First-principles data

r2SCAN+U gives Cs2CeInCl6 [Pmmn] an average Bader volume of Cs of 41.1 Å3, an average Bader volume of Ce of 19.8 Å3, an average Bader volume of In of 31.2 Å3 and an average Bader volume of Cl of 36.5 Å3.

r²SCAN predicts that K2PuO3 [C2/m] has an effective mass of electrons of 13.00 m_e.

r2SCAN+rVV10 predicts that AlWReO8 [P3m1] has a me* (DOS) of 13 m_e, an effective conduction band density of states (300 K) of 1.2e+21 per cm³, an energy offset of the second conduction band from the first of 0.00 eV, a hole effective mass mp* of 5.1 m_e, a DOS effective mass m*_DOS (holes) of 14 m_e and an effective valence band density of states (300 K) of 1.4e+21 per cm³.

r2SCAN+U+rVV10 gives Mn2ZrF8·6H2O [C2/c] a hole mass 2° off the c-axis of 15 m_e.